Simulation summary

## strontium digermanide (SrGe2) (Cmmm)
r2SCAN results
density: 5.03 g/cm³
energy above competing phases: 52 meV/atom
cohesive energy: 3.70 eV/atom
states at Fermi level: 0.31 per eV per atom

## barium nickel arsenide (Ba2NiAs2) (Ibam)
r2SCAN results
density: 5.51 g/cm³
cohesive energy: 3.85 eV/atom
states at Fermi level: 0.72 per eV per atom

## C3STi4 (P6_3/mmc)
r2SCAN results
density: 4.77 g/cm³
energy above competing phases: 11 meV/atom
cohesive energy: 6.76 eV/atom
states at Fermi level: 0.20 per eV per atom

## strontium calcium nickel carbide (Sr2Ca2Ni3C5) (C2/m)
r2SCAN results
density: 4.08 g/cm³
energy above competing phases: -11 meV/atom
cohesive energy: 5.22 eV/atom
states at Fermi level: 0.21 per eV per atom

## Fe2GaO4 (Fd-3m)
r2SCAN results
density: 5.55 g/cm³
energy above competing phases: 27 meV/atom
cohesive energy: 5.10 eV/atom
states at Fermi level: 0.54 per eV per atom

## KOCN (R3m)
r2SCAN results
density: 1.70 g/cm³
cohesive energy: 5.10 eV/atom

## half-Heusler lithium magnesium nitride
r2SCAN results
density: 2.47 g/cm³
cohesive energy: 3.47 eV/atom
experiment: LiMgN (antifluorite type): density = 2.41 g/cm³

## potassium palladium iodide (K2PdI6) (Fm-3m)
r2SCAN+rVV10 results
density: 4.67 g/cm³
energy above competing phases: 21 meV/atom
cohesive energy: 2.50 eV/atom

## Pb(OH)4 (Cc)
r2SCAN+rVV10 results
density: 5.64 g/cm³
cohesive energy: 3.65 eV/atom

## Ac3NS3 (Pmmn)
r2SCAN results
density: 6.61 g/cm³
energy above competing phases: 118 meV/atom
cohesive energy: 5.63 eV/atom

## rubidium tantalum selenide (Rb3TaSe4) (I-43m)
PBE results
density: 4.13 g/cm³
cohesive energy: 3.74 eV/atom

## MgIn2SiP4 (Pmn21)
r2SCAN results
density: 3.62 g/cm³
energy above competing phases: 3 meV/atom
cohesive energy: 3.54 eV/atom